{"formula": "isolated neutral H–Sc diatomic system", "case": "lowest electronic state found, relative to the separated-atom limit", "xc": "scalar-relativistic LDA", "remark": "not checked against measurements", "interaction energy (0.25 Å apart) [eV]": 361.7, "interaction energy (0.3 Å apart) [eV]": 251.6, "interaction energy (0.35 Å apart) [eV]": 178.5, "interaction energy (0.4 Å apart) [eV]": 128.5, "interaction energy (0.45 Å apart) [eV]": 93.66, "interaction energy (0.5 Å apart) [eV]": 69.16}
{"formula": "isolated neutral Ti–I diatomic system", "case": "lowest electronic state found, relative to the separated-atom limit", "xc": "scalar-relativistic r2SCAN", "remark": "not checked against measurements", "interaction energy (0.25 Å apart) [eV]": 11741.7, "interaction energy (0.3 Å apart) [eV]": 7557.2, "interaction energy (0.35 Å apart) [eV]": 5105.4, "interaction energy (0.4 Å apart) [eV]": 3591.5, "interaction energy (0.45 Å apart) [eV]": 2613.3, "interaction energy (0.5 Å apart) [eV]": 1937.7}
{"formula": "isolated neutral As–In diatomic system", "case": "lowest electronic state found, relative to the separated-atom limit", "xc": "scalar-relativistic r2SCAN", "remark": "not checked against measurements", "interaction energy (0.3 Å apart) [eV]": 9807.8, "interaction energy (0.35 Å apart) [eV]": 6604.2, "interaction energy (0.4 Å apart) [eV]": 4667.5, "interaction energy (0.45 Å apart) [eV]": 3307.4, "interaction energy (0.5 Å apart) [eV]": 2359.8, "interaction energy (0.6 Å apart) [eV]": 1302.4}
{"formula": "an isolated pair of neutral F and Sb atoms", "case": "lowest electronic state found, relative to the separate atoms", "xc": "scalar-relativistic MP2", "remark": "not checked against measurements", "interaction energy (1.1 Å apart) [eV]": 43.35, "interaction energy (1.2 Å apart) [eV]": 23.81, "interaction energy (1.3 Å apart) [eV]": 11.85, "interaction energy (1.4 Å apart) [eV]": 4.645, "interaction energy (1.5 Å apart) [eV]": 0.392, "interaction energy (1.6 Å apart) [eV]": -2.041}
{"formula": "isolated neutral Ba–Pb diatomic system", "case": "lowest electronic state found, relative to the separated-atom limit", "xc": "scalar-relativistic Hartree-Fock", "remark": "not checked against measurements", "interaction energy (0.4 Å apart) [eV]": 9543.3, "interaction energy (0.45 Å apart) [eV]": 6726.2, "interaction energy (0.5 Å apart) [eV]": 4901.9, "interaction energy (0.6 Å apart) [eV]": 2737.1, "interaction energy (0.7 Å apart) [eV]": 1603.6, "interaction energy (0.8 Å apart) [eV]": 989.6}
{"formula": "an isolated pair of neutral K and Au atoms", "case": "lowest electronic state found, relative to the separate atoms", "xc": "scalar-relativistic r2SCAN", "remark": "not checked against measurements", "interaction energy (0.7 Å apart) [eV]": 677.7, "interaction energy (0.8 Å apart) [eV]": 402.5, "interaction energy (0.9 Å apart) [eV]": 245.7, "interaction energy (1 Å apart) [eV]": 154.6, "interaction energy (1.1 Å apart) [eV]": 99.50, "interaction energy (1.2 Å apart) [eV]": 64.71}
{"formula": "an isolated pair of neutral Al and K atoms", "case": "lowest electronic state found, relative to the separate atoms", "xc": "scalar-relativistic PBE0", "remark": "not checked against measurements", "interaction energy (2.6 Å apart) [eV]": 0.044, "interaction energy (2.8 Å apart) [eV]": -0.319}
{"formula": "isolated neutral N–Lu diatomic system", "case": "lowest electronic state found, relative to the separated-atom limit", "xc": "scalar-relativistic CCSD(T)", "remark": "not checked against measurements", "interaction energy (0.6 Å apart) [eV]": 408.5, "interaction energy (0.7 Å apart) [eV]": 229.4, "interaction energy (0.8 Å apart) [eV]": 128.7, "interaction energy (0.9 Å apart) [eV]": 72.41, "interaction energy (1.3 Å apart) [eV]": 5.960, "interaction energy (1.5 Å apart) [eV]": -0.620}
{"formula": "an isolated pair of neutral As and I atoms", "case": "lowest electronic state found, relative to the separate atoms", "xc": "scalar-relativistic Hartree-Fock", "remark": "not checked against measurements", "interaction energy (1.3 Å apart) [eV]": 63.36, "interaction energy (1.4 Å apart) [eV]": 43.21, "interaction energy (1.5 Å apart) [eV]": 29.16, "interaction energy (1.6 Å apart) [eV]": 19.31, "interaction energy (1.8 Å apart) [eV]": 7.711, "interaction energy (2 Å apart) [eV]": 2.303}
{"formula": "an isolated pair of neutral Sc and Ta atoms", "case": "lowest electronic state found, relative to the separate atoms", "xc": "scalar-relativistic MP2", "remark": "not checked against measurements; lacks spin-orbit coupling, which matters here", "interaction energy (1 Å apart) [eV]": 130.8, "interaction energy (1.1 Å apart) [eV]": 81.22, "interaction energy (1.2 Å apart) [eV]": 50.64, "interaction energy (1.3 Å apart) [eV]": 30.48, "interaction energy (1.8 Å apart) [eV]": -0.155, "interaction energy (2.2 Å apart) [eV]": -1.218}
{"formula": "isolated neutral Ag–Os diatomic system", "case": "lowest electronic state found, relative to the separated-atom limit", "xc": "scalar-relativistic MP2", "remark": "not checked against measurements; lacks spin-orbit coupling, which matters here", "interaction energy (1.8 Å apart) [eV]": 7.148, "interaction energy (2 Å apart) [eV]": 1.924, "interaction energy (2.2 Å apart) [eV]": -0.292, "interaction energy (2.4 Å apart) [eV]": -1.048}
{"formula": "an isolated pair of neutral Xe and Hg atoms", "case": "lowest electronic state found, relative to the separate atoms", "xc": "scalar-relativistic PBE0", "remark": "not checked against measurements", "interaction energy (2.6 Å apart) [eV]": 1.430, "interaction energy (2.8 Å apart) [eV]": 0.794, "interaction energy (3 Å apart) [eV]": 0.432, "interaction energy (3.25 Å apart) [eV]": 0.193, "interaction energy (3.5 Å apart) [eV]": 0.078, "interaction energy (3.75 Å apart) [eV]": 0.026}
{"formula": "an isolated pair of neutral Na and Rb atoms", "case": "lowest electronic state found, relative to the separate atoms", "xc": "scalar-relativistic ωB97M-V", "remark": "not checked against measurements", "interaction energy (3 Å apart) [eV]": -0.493}
{"formula": "isolated neutral O–Ga diatomic system", "case": "lowest electronic state found, relative to the separated-atom limit", "xc": "scalar-relativistic MP2", "remark": "not checked against measurements", "interaction energy (0.45 Å apart) [eV]": 670.9, "interaction energy (0.5 Å apart) [eV]": 482.5, "interaction energy (0.6 Å apart) [eV]": 266.0, "interaction energy (0.7 Å apart) [eV]": 156.4, "interaction energy (0.8 Å apart) [eV]": 94.27, "interaction energy (0.9 Å apart) [eV]": 55.39}
{"formula": "isolated neutral Fe–Cs diatomic system", "case": "lowest electronic state found, relative to the separated-atom limit", "xc": "scalar-relativistic Hartree-Fock", "remark": "not checked against measurements", "interaction energy (0.3 Å apart) [eV]": 8791.2, "interaction energy (0.35 Å apart) [eV]": 5937.7, "interaction energy (0.4 Å apart) [eV]": 4168.2, "interaction energy (0.45 Å apart) [eV]": 2980.6, "interaction energy (0.5 Å apart) [eV]": 2129.3, "interaction energy (0.6 Å apart) [eV]": 1152.6}
{"formula": "an isolated pair of neutral F and Ir atoms", "case": "lowest electronic state found, relative to the separate atoms", "xc": "scalar-relativistic CCSD(T)", "remark": "not checked against measurements", "interaction energy (0.2 Å apart) [eV]": 10766.7, "interaction energy (0.3 Å apart) [eV]": 4272.9, "interaction energy (0.35 Å apart) [eV]": 2844.1, "interaction energy (0.4 Å apart) [eV]": 1969.0, "interaction energy (0.45 Å apart) [eV]": 1405.2, "interaction energy (0.5 Å apart) [eV]": 1020.7}
{"formula": "isolated neutral P–Co diatomic system", "case": "lowest electronic state found, relative to the separated-atom limit", "xc": "scalar-relativistic r2SCAN", "remark": "not checked against measurements; r2SCAN's free Co atom has a configuration that isn't the lowest in CCSD(T)", "interaction energy (0.8 Å apart) [eV]": 152.8, "interaction energy (0.9 Å apart) [eV]": 87.93, "interaction energy (1 Å apart) [eV]": 52.30, "interaction energy (1.1 Å apart) [eV]": 32.02, "interaction energy (1.2 Å apart) [eV]": 19.38, "interaction energy (1.3 Å apart) [eV]": 11.05}
{"formula": "isolated neutral F–Pb diatomic system", "case": "lowest electronic state found, relative to the separated-atom limit", "xc": "scalar-relativistic ωB97M-V", "remark": "not checked against measurements; lacks spin-orbit coupling, which matters here", "interaction energy (1.5 Å apart) [eV]": 2.964, "interaction energy (1.6 Å apart) [eV]": -0.549, "interaction energy (1.8 Å apart) [eV]": -3.813}
{"formula": "isolated neutral Kr–Cd diatomic system", "case": "lowest electronic state found, relative to the separated-atom limit", "xc": "scalar-relativistic LDA", "remark": "not checked against measurements", "interaction energy (3.5 Å apart) [eV]": -0.049}
{"formula": "isolated neutral P–W diatomic system", "case": "lowest electronic state found, relative to the separated-atom limit", "xc": "scalar-relativistic r2SCAN", "remark": "not checked against measurements; lacks spin-orbit coupling, which matters here", "interaction energy (0.9 Å apart) [eV]": 192.8, "interaction energy (1 Å apart) [eV]": 121.0, "interaction energy (1.1 Å apart) [eV]": 76.51, "interaction energy (1.2 Å apart) [eV]": 48.93, "interaction energy (1.3 Å apart) [eV]": 30.48, "interaction energy (1.4 Å apart) [eV]": 18.26}
{"formula": "an isolated pair of neutral K and Cd atoms", "case": "lowest electronic state found, relative to the separate atoms", "xc": "scalar-relativistic MP2", "remark": "not checked against measurements", "interaction energy (3.5 Å apart) [eV]": 0.008}
{"formula": "isolated neutral Sb–Xe diatomic system", "case": "lowest electronic state found, relative to the separated-atom limit", "xc": "scalar-relativistic LDA", "remark": "not checked against measurements", "interaction energy (1.4 Å apart) [eV]": 69.60, "interaction energy (1.5 Å apart) [eV]": 49.02, "interaction energy (1.6 Å apart) [eV]": 34.50, "interaction energy (1.8 Å apart) [eV]": 16.88, "interaction energy (2 Å apart) [eV]": 8.091, "interaction energy (2.2 Å apart) [eV]": 3.826}
{"formula": "isolated neutral Li–Tl diatomic system", "case": "lowest electronic state found, relative to the separated-atom limit", "xc": "scalar-relativistic LDA", "remark": "not checked against measurements; lacks spin-orbit coupling, which matters here", "interaction energy (0.7 Å apart) [eV]": 148.1, "interaction energy (0.8 Å apart) [eV]": 93.58, "interaction energy (0.9 Å apart) [eV]": 59.98, "interaction energy (1 Å apart) [eV]": 38.97, "interaction energy (1.1 Å apart) [eV]": 25.72, "interaction energy (1.2 Å apart) [eV]": 17.19}
{"formula": "isolated neutral Ga–Sr diatomic system", "case": "lowest electronic state found, relative to the separated-atom limit", "xc": "scalar-relativistic PBE0", "remark": "not checked against measurements", "interaction energy (0.25 Å apart) [eV]": 11898.8, "interaction energy (0.3 Å apart) [eV]": 7638.1, "interaction energy (0.35 Å apart) [eV]": 5121.4, "interaction energy (0.4 Å apart) [eV]": 3579.6, "interaction energy (0.45 Å apart) [eV]": 2550.1, "interaction energy (0.5 Å apart) [eV]": 1868.0}